{"formula": "LiCaSeCl", "sg": "#160", "xc": "PET-OMAD-S (machine-learned potential)", "E_f [eV per atom]": -1.69}
{"formula": "Ba2LaLuPd4P4", "sg": "#12", "xc": "r²SCAN", "E_f [eV per atom]": -1.24}
{"formula": "PtGeSi", "sg": "#189", "xc": "PBEsol", "E_f [eV per atom]": -0.19}
{"formula": "BaCaMg", "sg": "#107", "xc": "WC", "remark": "doubtful: it relaxed to a cell whose proportions differ from the given one's by over 8%", "E_f [eV per atom]": -0.05}